{"formula": "(101) face of α-cristobalite (SiO2) bearing 4.9 single silanols (≡Si–OH) per square nanometre", "case": "reaction O-W(NtBu)2(NMe2)* + NH2 → O-W(NtBu)2(NMeCH2)* + NH3 (hydrogen abstraction by a radical; following O-H* + W(NtBu)2(NMe2)2 → O-W(NtBu)2(NMe2)* + HNMe2; the grafted W is bonded to one O of the surface), lateral cell size 1.63 nm²", "xc": "r2SCAN+rVV10", "highest occupied level of the slab relative to the vacuum level before the reaction [eV]": -5.58, "slab LUMO energy relative to vacuum before the reaction step [eV]": -1.39, "Δμz per cell at the TS relative to the surface before reaction (z along the outward normal) [e Å]": -0.20}